Computed values

| Crystal | System | Theory | Remark | Result |
|---|---|---|---|---|
| amorphous In-Ga-O with In:Ga = 1:2 | Ga atom (with a share of the trapped electrons; neighbours O at 1.89, 1.92 and 2.04 Å; nearest metal Ga at 2.41 Å; 1.59 Å from the defect) at an O vacancy (charge 0; the missing O was bonded to 3 Ga; nearest metals Ga at 1.6 Å, Ga at 2.0 Å, Ga at 2.1 Å, In at 3.3 Å and Ga at 3.4 Å) | r2SCAN ΔSCF | not checked against measurements; a learned potential made the glass; includes a lasting rearrangement of the glass | Ga 2p core-level shift (CLS) from the mean Ga binding energy in the pristine film -0.35 eV |
| Ga2O3 in the amorphous state | Ga atom (with a share of the trapped electrons; neighbours O at 1.89, 2.03, 2.04 and 2.10 Å; nearest metal Ga at 2.42 Å; 3.63 Å from the defect) at an O vacancy holding one H (charge -1; as H on metal; the missing O was bonded to 3 Ga; nearest metals Ga at 1.9 Å, Ga at 2.0 Å, Ga at 2.2 Å, Ga at 3.0 Å and Ga at 3.2 Å) | r2SCAN ΔSCF | not checked against measurements; a learned potential made the glass; metals trap two of the electrons; without the cell's charged background, about 0.2 eV higher per unit of positive charge | Ga 2p core-level shift (CLS) from the mean Ga binding energy in the pristine film -1.10 eV |
| amorphous Ga-Zn oxide (Ga:Zn = 5:1) | Ga atom (neighbours O at 1.89, 1.91, 1.93 and 2.09 Å; H at 1.62 Å; nearest metal Ga at 3.08 Å; 1.62 Å from the defect) at interstitial H (charge -1; as H on metal; nearest metals Ga at 1.6 Å, Ga at 2.3 Å, Ga at 2.8 Å, Ga at 2.9 Å and Zn at 3.0 Å) | r2SCAN ΔSCF | not checked against measurements; a learned potential made the glass; usually not the lowest form at this charge; without the cell's charged background, about 0.2 eV higher per unit of positive charge | Ga 2p core-level shift (CLS) from the mean Ga binding energy in the pristine film -0.42 eV |
| fully strained Al0.25Ga0.75N on (0001) GaN | Ga atom (bonded to 1 H at 1.83 Å and 4 N at 1.97 to 2.03 Å; bonded to the added H; 3.5 Å into the GaN from the interface at the Ga face (0001) of GaN) at interstitial H (charge -1; 2.9 Å into the GaN from the interface at the Ga face (0001) of GaN) in a stack | HSE06 ΔSCF | atoms' shifts narrowly missed their lab check; one small model of the interface; the alloy is an ordered stand-in | Ga 2p core-level shift relative to the same atom in the defect-free structure -0.70 eV |
| cubic GaAs | As-site vacancy adjacent to Be replacing Ga (V_As–Be_Ga), charge +2, atom: Ga with 3 As at 2.39 to 2.40 Å, 3.0 Å from the defect | PBEsol ΔSCF on r2SCAN geometries | such values missed their lab check, which had only other elements; one k-point can split like atoms by about 0.3 eV | Ga 2p BE shift vs. pristine crystal 0.83 eV |